{"compound": "aqueous cleavage of the Si-O bond of Si(CH3)2-O in the ring Si(CH3)2O(SiH2O) (a cluster model of a low-k organosilicate) by F⁻", "system": "plus 3 explicit H2O, etchant conc. 1 M, proceeding associatively", "method": "DLPNO-CCSD(T)/CBS//B3LYP-D4 plus ωB97M-V/SMD solvation", "remark": "this method missed its lab check; the change with temperature is unreliable", "decadic logarithm of the Eyring–Polanyi rate per bond in s⁻¹ at 80 °C with etchant at 1 mol dm⁻³": 5.6}
{"compound": "the gas-phase dissociation TiCl3(hfac) → TiCl2(hfac) + Cl", "system": "hfac: hexafluoroacetylacetonato", "method": "PBE0-D3(BJ)//ωB97X-D3(BJ)", "remark": "not checked against measurements", "ΔE_diss(0 K) [eV]": 2.90}